formula & symmetry & system & method & remark & result \\
\hline
hexagonal LaPt$_6$Ga$_4$ & P-6m2, No. 187 & - & PBEsol & - & DOS near E$_F$ (about ±0.4 eV) 0.408 states/eV per atom \\
luzonite (Cu$_3$AsS$_4$) & - & - & WC & - & DOS near E$_F$ (about ±0.4 eV) 0.214 states/eV per atom \\
TaVFe4 & F-43m & - & rMS-RPBEl & doubtful & DOS near E$_F$ (about ±0.4 eV) 0.969 states/eV per atom; spin polarization near E$_F$ -16.48 %; largest local magnetic moment (spin contribution) 1.662 Bohr magnetons \\
trigonal ordered HfSe$_{1.25}$Te$_{0.75}$ & P3m1, No. 156 & P incorporated on the Se sublattice (P$_{\mathrm{Se}}$) (site 3 of 5), on 1 of 15 sublattice sites & r2SCAN+D3(BJ) & doubtful: the average over energy may be far from the value at the Fermi level itself, and can even change the other way & DOS near E$_F$ (about ±0.4 eV) 0.141 states/eV per atom \\
YbB2 & P6/mmm & O substituting for B, 1 in 36 & HSE06 & - & DOS near E$_F$ (about ±0.4 eV) 0.410 states/eV per atom \\
rhombohedral Fe$_4$CoGe$_2$ & R-3m, No. 166 & - & HSEsol & - & DOS near E$_F$ (about ±0.4 eV) 0.302 states/eV per atom; spin polarization near E$_F$ -35.69 %; largest local magnetic moment (spin contribution) 2.986 Bohr magnetons \\
trigonal La$_2$Ir & P-3m1, No. 164 & neutral interstitial H atom (H$_{\mathrm{i}}$), 27-atom host supercell & HSE12 & - & DOS near E$_F$ (about ±0.4 eV) 0.560 states/eV per atom \\
monoclinic Sc$_5$CO$_5$ & C2/m, No. 12 & - & HSE06 & - & DOS near E$_F$ (about ±0.4 eV) 0.153 states/eV per atom \\
monoclinic Zn$_4$Ga$_5$Al$_2$ & C2/m, No. 12 & - & PBEsol & - & DOS near E$_F$ (about ±0.4 eV) 0.345 states/eV per atom \\
BaAlGe & P-6m2 & neutral Ge-on-Al antisite, 24-atom cell & AM05 & - & DOS near E$_F$ (about ±0.4 eV) 0.512 states/eV per atom \\
AuAgCu2 & P4/mmm & neutral Cu vacancy, 32-atom cell & TM & - & DOS near E$_F$ (about ±0.4 eV) 0.284 states/eV per atom \\
Co3Al3Si & R-3m & Bi substituting for Si, 1 in 4 & PBEsol & - & DOS near E$_F$ (about ±0.4 eV) 0.606 states/eV per atom; spin polarization near E$_F$ -3.42 %; largest local magnetic moment (spin contribution) 0.277 Bohr magnetons \\